Calculated properties

GGA-PBEsol predicts that the band of the Si-O stretch of OH bonded to Si (mixed with the bend of OH bonded to Si; motion of the slab's own bonds; 5 modes per cell) at the reacting site before the step O-H* + GaMe3 → O-GaMe2* + CH4 on OH-terminated α-cristobalite SiO₂(101) with 4.9 single Si-OH groups per nm² (1.6 nm² surface cell) (remark: such values missed their lab check in r2SCAN+rVV10) has an intensity-weighted harmonic frequency ΣI_iω_i/ΣI_i of 905 1/cm.